Calculated properties

wurtzite AlN, O_N–B_Al pair, charge 0, spin 1/2, about Cs symmetry, nucleus: Al with 4 N at 1.89 to 1.92 Å, 3.11 Å from the atom with the most spin, mean of 2 alike by HSE (remark: the isotropic part lacks core polarization) -> smallest-magnitude principal value of the ²⁷Al hyperfine tensor 20.7 MHz, aluminum-27 A-tensor principal value ranked second by magnitude 21.3 MHz, principal ²⁷Al hyperfine coupling of largest magnitude 25.6 MHz
alpha-Al2O3 in R-3c, C on O's site next to Si on Al's site, charge +1, spin 1, about C1 symmetry, nucleus: Al with 5 O at 1.83 to 2.03 Å and 1 C at 2.14 Å, 2.14 Å from the atom with the most spin by HSE (remark: the isotropic part lacks core polarization) -> smallest-magnitude principal value of the ²⁷Al hyperfine tensor 12.3 MHz, aluminum-27 A-tensor principal value ranked second by magnitude 12.5 MHz, principal ²⁷Al hyperfine coupling of largest magnitude 24.6 MHz